Calculated properties

At the r2SCAN+rVV10 level, YTe2S [Cmcm] shows a PDOS(EF) of yttrium 4d orbitals per eV per atom of Y of 0.031, a PDOS(EF) of tellurium 5s orbitals per eV per atom of Te of 0.028, a PDOS(EF) of tellurium 5p orbitals per eV per atom of Te of 0.24 and a PDOS(EF) of sulfur 3p orbitals per eV per atom of S of 0.014.